Computed values

crystal	space group	system	functional	remark	result
exchange reaction WH₂Br₃(g) + AlH₃(g) → WH₃Br₂(g) + AlH₂Br(g)	-	-	r²SCAN-D4//ωB97X-D3(BJ)	not checked against measurements; strong spin-orbit coupling is left out	enthalpy change from reactants to products at 298 K -43.7 kJ/mol
ZnSe:Li (F-43m, [Li] = 1.4×10²¹ cm⁻³, 6.25% of the Zn sublattice)	-	periodic charge-neutral doping, pristine r2SCAN lattice constants, SOC not included	LAK on r²SCAN geometries	not checked against measurements	rms hole–impurity matrix element times supercell volume at momentum transfer 0.78 Å⁻¹, 0.21 eV from the band edge 29 eV Å³
clean Ir(111)	-	O atom (in C3NiO3; bonded to C; O-C 1.16 Å; one of 2 alike) of the adsorbed product of the step Ni(CO)4 → Ni(CO)3* + CO*, at a coverage of 0.98/nm²	PBEsol ΔSCF on r²SCAN+rVV10 geometries	its lab check passed, but had no case like this; the product may have lower forms	O 1s binding energy (referenced to the Fermi level, calibrated to one measured line) 531.37 eV
interstitial H in amorphous In-W oxide (In:W = 14:1)	-	mean over sites	HSE06 (relaxed in HSE06) + transition-state theory with r²SCAN prefactors	a learned potential made the glass; not checked against measurements	log10 of the proton hop rate (s⁻¹) to another O, lowest-barrier hop, charge state +1, 100 °C 5.8; log10 of the proton hop rate (s⁻¹) to another O, lowest-barrier hop, charge state +1, 250 °C 7.8; log10 of the proton hop rate (s⁻¹) to another O, lowest-barrier hop, charge state +1, 400 °C 9.0
cubic Y₂O₃	Ia3̄	Sn replacing Y, Y site with O coordination number 6 and average bond distance 2.28 Å, supercell moment 0 μB for charge +1, 1 μB for charge 0	HSE06	one charge is never the lowest (negative U); from an extrapolated curve; such barriers missed their lab check, and real ones can be far lower	classical barrier for electron capture at charge state +1 (configuration-coordinate diagram) 0.00 eV; Marcus-theory energy barrier to electron capture, initial charge +1 0.00 eV
rearranged amorphous SiO₂ with OH, then modified by replacing OH with Cl (0.7 per nm²)	-	recoil ejection of Cl from the surface, PKA: Cl with 1 Cl–Si bond to the surface, depth from topmost atom: 0.81 Å, E_PKA = 6.207 eV, direction: outward normal, cell: 1.45 nm², temperature: 0 K, one trajectory	r²SCAN molecular dynamics	a learned potential made the glass	restoring force on Cl at 10.3 fs 3.16 eV/Å; restoring force on Cl at 19.3 fs 3.12 eV/Å; restoring force on Cl at 32.8 fs 2.61 eV/Å; restoring force on Cl at 49.3 fs 1.43 eV/Å; restoring force on Cl at 73.3 fs 0.68 eV/Å; restoring force on Cl at 104.8 fs 0.26 eV/Å
aqueous cleavage of the Si-O bond of Si(CF₃)(OH)₂-OSiH₃ (a cluster model of a low-k film or a silane's monolayer) by H₃PO₄	-	3 extra explicit H2O, [etchant] = 1 M, associative pathway	ωB97M-V/C-PCM//B3LYP-D4	this method missed its lab check; in ωB97M-V/SMD it lies below a neighboring minimum, so is no barrier from that side	Gibbs free energy change from the isolated reactants to the second transition state (hydrogen transfer) at 25 °C 44.1 kJ/mol
α-Al2O3	R-3c	C on O's site next to Mg on Al's site, charge +1	r2SCAN	such values missed their lab check	initial-state O 1s BE shift vs. pristine bulk (one atom, 3.0 Å from defect center) 0.57 eV; initial-state O 1s BE shift vs. pristine bulk (one atom, 3.1 Å from defect center) -0.03 eV; initial-state O 1s BE shift vs. pristine bulk (one atom, 3.3 Å from defect center) 0.50 eV; initial-state O 1s BE shift vs. pristine bulk (one atom, 3.4 Å from defect center) 0.17 eV; initial-state O 1s BE shift vs. pristine bulk (one atom, 4.7 Å from defect center) 0.68 eV; initial-state O 1s BE shift vs. pristine bulk (one atom, 4.8 Å from defect center) 0.73 eV